First-principles data

SmFeSb₂ [P4/nmm] was studied in DFT (PBE) (remark: 4f levels left out), where its theoretical energy gap equals 0.00 eV.
Within HSE06 hybrid DFT, Na₄CO₄ [I4̄2m] is found to have a theoretical energy gap of 4.06 eV.